Simulation summary

[r2SCAN] TaMn4Al3 [P4/mmm], (110) surface, 8.5 Å film: DOS within ~0.2 eV of E_F = 0.584 states/eV per atom, spin polarization near the Fermi level = -22.05 %, maximum atom-resolved spin moment = 3.696 μ_B
[HSE06] Hf2MoZn2 [Cmmm], (100) surface, 3.6 Å film: electron work function = 3.45 eV